a Si dangling bond (backed by two Si and one O) near the interface of SiO2 on Si0.75Ge0.25(001) strained to Si, 0.7 Å into the Si0.75Ge0.25 from interface 2, total charge +1, reaction: among the atoms of Si-H + H on an anion, a step that breaks O-H and forms H-H
functional: HISS
remark: one path at one site in one model; the H2 is bound to the site; the same calculation in HSE06 missed its lab check
initial state (IS) energy with the zero set at the noninteracting neutral dangling bond, gas-phase H2 and Si0.75Ge0.25 valence-band-edge hole: -0.20 eV
energy of the final state with respect to the bare neutral dangling bond, a free H2 molecule and a hole at the Si0.75Ge0.25 valence band maximum: -0.02 eV

near-interface Si dangling bond with two Si and one Ge back-bonds in the HfO2/SiO2/Si-strained Si0.75Ge0.25(001) stack, 0.4 Å into the Si0.75Ge0.25 from interface 1, the upper (001) face of Si0.75Ge0.25 against SiO2, total charge +1, reaction: Si-H + H in a bond of the channel → bare Si + H2
functional: r²SCAN
remark: one path at one site in one model; the reactants have a lower arrangement; the same calculation in HSE06 missed its lab check
initial state (IS) energy with the zero set at the noninteracting neutral dangling bond, gas-phase H2 and Si0.75Ge0.25 valence-band-edge hole: 0.03 eV